[PET-MAD-S 1.6 (machine-learned potential)] orthorhombic BaSbBr [Fdd2, no. 43]: volume = 40 Å³/atom
[rev-vdW-DF2] TaGe2Sb [P3m1]: formation energy = 0.4 eV/atom